Within r2SCAN, a Ga atom (bonded to 4 O; 2.37 Å from the defect) at interstitial H (charge -1; as a hydroxyl; nearest metals Ga at 2.4 Å, Ga at 2.5 Å, Ga at 2.7 Å, In at 2.8 Å and Ga at 2.9 Å) in amorphous InGaZnO₄ (remark: such values missed their lab check; a learned potential made the glass; it may ionize in a larger cell; metals trap two of the electrons, and in HSE06 such forms are almost never as stable as charge +1) is found to have a ⁷¹Ga quadrupole coupling constant (C_Q) of 16.4 MHz and an EFG asymmetry parameter η of 0.79.